{"compound": "Mg5OTe4", "space_group": "I-4m2", "method": "MACE-MPA-0 (machine-learned potential)", "ΔHf [eV atom⁻¹]": -1.1}
{"compound": "La4Sb2S3", "space_group": "P-3m1", "method": "optB88-vdW", "ΔHf [eV atom⁻¹]": -1.8}
{"compound": "Ti3Mo2Si2C7", "space_group": "R3m", "method": "DFT-PBEsol", "ΔHf [eV atom⁻¹]": 0.1}
{"compound": "MgInCu4", "space_group": "F-43m", "method": "DFT (LDA)", "ΔHf [eV atom⁻¹]": -0.1}
{"compound": "In2GaP3", "space_group": "P3m1", "method": "MACE-MPA-0 (machine-learned potential)", "ΔHf [eV atom⁻¹]": -0.3}
{"compound": "ZrTaAlC", "space_group": "P6_3mc", "method": "WC", "ΔHf [eV atom⁻¹]": -0.7}
{"compound": "CaCuAl", "space_group": "P-62m", "method": "DFT (LDA)", "ΔHf [eV atom⁻¹]": -0.3}
{"compound": "CaMg3Rh4N4", "space_group": "I-42m", "method": "TPSS", "remark": "doubtful: it includes the strain energy of another functional's geometry", "ΔHf [eV atom⁻¹]": -0.3}
{"compound": "Ba2Ag5LaSe5S", "space_group": "Cm", "method": "DFT (LDA)", "remark": "doubtful: it includes the strain energy of another functional's geometry", "ΔHf [eV atom⁻¹]": -1.0}
{"compound": "Rb2H4SeSI2", "space_group": "Pmm2", "method": "DFT-PBEsol", "ΔHf [eV atom⁻¹]": -0.7}
{"compound": "HfTiNbAu", "space_group": "P4mm", "method": "DFT-r2SCAN", "ΔHf [eV atom⁻¹]": -0.3}
{"compound": "WMn2Si", "space_group": "Fm-3m", "method": "DFT (LDA)", "ΔHf [eV atom⁻¹]": -0.4}
{"compound": "Ta2AgCu", "space_group": "P4mm", "method": "DFT-HSE06", "remark": "doubtful: it includes the strain energy of another functional's geometry", "ΔHf [eV atom⁻¹]": 0.3}
{"compound": "W2RuIr", "space_group": "I4/mmm", "method": "vdW-DF3-opt1", "ΔHf [eV atom⁻¹]": -0.1}
{"compound": "Si3C2Ge", "space_group": "Imm2", "method": "MS1", "remark": "doubtful: it includes the strain energy of another functional's geometry", "ΔHf [eV atom⁻¹]": 0.1}
{"compound": "MgMn2O3", "space_group": "C2/m", "method": "DFT-r2SCAN", "ΔHf [eV atom⁻¹]": -2.2}